Calculated properties

When the (100) face of Y4CoAg (space group C2/c) (film 4.1 angstroms in thickness) is calculated with PBEsol+DMFT, the calculated electronic band gap is 0.00 eV.
We ran HSE06+D3(BJ) on a two-dimensional crystal of HfPtSe2Te2 (space group Cm) (3L) (remark: doubtful) and found that its E_vac − E_VBM is 5.22 eV.
We ran hybrid DFT (HSE06) on a (100)-oriented film of La2NBi (~7 Å thick, outermost La replaced by In) and found that its work function φ is 3.56 eV.
We ran r²SCAN+rVV10 on Pd4P (space group I41/a) and found that its D(E) averaged from about 0.2 eV below to about 0.2 eV above EF is 0.387 states/eV per atom.
We ran PBEsol+DMFT on Pr2CuO4 (praseodymium cuprate) (space group I4/mmm) and found that its maximum PM-phase persistent d-shell moment is 0.183 μ_B, its largest instantaneous d-shell moment m_inst is 0.757 μ_B and its quasiparticle mass renormalisation is 1.632.
When HfTe3Se (space group Ama2) is calculated with hybrid DFT (HSE06), the formation enthalpy is -0.66 eV atom⁻¹.
When Mg4IrCu (space group P4/mmm) is calculated with PET-OMat-S (machine-learned potential), the lowest optical phonon frequency at Γ (imaginary shown as negative) is 60.06 cm⁻¹.
When a substitutional Pd impurity at the Ni site (Pd_Ni) in wolframite-type nickel(II) molybdate (space group P2/c) (1 in every 4 substituted) is calculated with PBEsol+DMFT, the maximum PM-phase persistent d-shell moment is 1.822 μ_B and the largest instantaneous d-shell moment m_inst is 1.878 μ_B.